DFT results

[r2SCAN+rVV10 on rescaled r2SCAN geometries] TiAlN2 (space group I41/amd, tetragonal), bound B–vacancy pair, with the vacancy on the N site,, B in V_N (3 Ti, 3 Al nearby), solution energy with vacancy formation, B from B2H6, H2 released, μ_N = elemental N (remark: not checked against measurements): dissolution energy neglecting zero-point vibrations = 3.98 eV, impurity solution energy after r2SCAN zero-point correction = 3.67 eV
[r2SCAN with semicore states] a-In-Ga-O (cation ratio In:Ga = 1:2), O atom (bonded to 1 In and 2 Ga at 1.83 to 2.23 Å), sample 8, generated by quenching, no defect introduced (remark: such values missed their lab check; a learned potential made the glass): ¹⁷O quadrupole coupling constant (C_Q) = -3.65 MHz
[r2SCAN] monoclinic hafnium dioxide, Ba-for-Hf substitution adjacent to the H interstitial (Ba_Hf–H_i), total magnetization (μB): 1 for q = 0, 0 for q = -1, metastable minimum for q = -1 (remark: one charge is never the lowest (negative U); such values missed their lab check): effective mode energy in charge state 0, one-dimensional 0/-1 configuration coordinate = 17 meV, relaxation energy in charge state -1, from the equilibrium geometry of charge state 0 = 1.45 eV, HR factor, q = -1, starting at the q = 0 geometry = 60, effective mode energy in charge state -1, one-dimensional 0/-1 configuration coordinate = 21 meV, emission bandwidth at 0 K for electron capture by a center of charge 0 = 0.52 eV
[r2SCAN with a full core hole] amorphous In2O3, O atom (neighbours In at 2.07 Å (which has 5 O), In at 2.12 Å (6 O), In at 2.15 Å (6 O); 2.21 Å from the defect) at an O vacancy (charge +2; the missing O was bonded to 3 In; nearest metals In at 2.0 Å, In at 2.1 Å, In at 2.2 Å, In at 3.4 Å and In at 3.6 Å) (remark: such values missed their lab check; a learned potential made the glass): E_onset(with defect) − E_onset(without defect) for the same atom's O K-edge absorption = -0.11 eV, shift of the intensity-weighted mean energy of the O K-edge absorption vs. the same atom with the defect absent = -0.17 eV
[B3LYP-D4/C-PCM] second transition state in the aqueous cleavage of the Si-O bond of Si(CH2CH2CF3)(CH3)2-OSiH3 (a cluster model of a silylated oxide or low-k film) by water, 3 further explicit waters, in pure water, associative path; at this point: Si-O breaks and H transfer: Si(central)–O(leaving) bond length = 2.134 Å, magnitude of the imaginary frequency ν‡ = 145 cm^-1
[RPBE] Ti-for-Ni substitution at the coincidence-type interphase boundary between (110)-oriented NiAl and (0001)-oriented Ru, 0.93 nm² of interface per solute atom, supercell with 8:15 surface cells, rotation angle 30°, in-plane strains in Ru of -0.2% and -2.2% (remark: not checked against measurements; an idealized interface, with no sites tried inside the Ru): minimum segregation energy over all sites, relative to a substitutional site in bulk NiAl (negative if bound) = -1.73 eV
[harmonic transition-state theory on optB88-vdW//rev-vdW-DF2] reaction SiH2I2* → SiH2I* + I* on Si-terminated PtSi(011) (axes b < a < c) precovered with 4.4 PF3 per nm², in-plane cell area 1.58 nm² (remark: the same calculation in rev-vdW-DF2 missed its lab check on clean surfaces' barriers; the layer has a lower arrangement that the search missed; the surface itself rearranges; the layer rearranges into a higher form than its reference, and a lower one may exist; the search may have missed a lower arrangement of the layer; any barrier to entering the layer is left out): base-10 logarithm of the reaction probability per incident gas molecule at 300 °C, if not blocked by the layer = -3.9
[RPBE on r2SCAN geometries] dititanium nitride (space group P42/mnm, tetragonal), vacancy-assisted Fe migration, replacing titanium, with a titanium-site vacancy as its partner (remark: not checked against measurements; activation energies built on it missed their lab check): in-plane migration barrier, (001) plane = 2.21 eV, upper-bound activation energy for migration in three dimensions = 2.22 eV, highest saddle-point energy for solute jumps, relative to the most stable solute–vacancy pair = 1.70 eV